Simulation summary

MoNbN<sub>2</sub> [P-3m1, trigonal] by AM05 => density of states within about 0.2 eV of the Fermi energy 0.380 states/eV per atom, mean carrier speed at the Fermi energy 6.171 10⁵ m/s
CdSbS2Br [C2/m], +1.5% uniaxial strain along [100] by LDA => calculated minimum direct band gap 1.364 eV